First-principles data

Crystal & Symmetry & Theory & Result \\
\hline
Ag2 Hf1 O6 W1 & R$\bar{3}$ & PBEsol & hole mass (harmonic mean over directions) 1.839 m_e; shear modulus (Hill average) 66.75 GPa; Young's modulus (Hill average) 179.0 GPa; elastic constant C11 290.8 GPa; elastic constant C12 128.3 GPa \\
Cu1 Sc1 Te2 & P$\bar{4}$2$_1$m & r2SCAN & hole mass (harmonic mean over directions) 0.269 m_e \\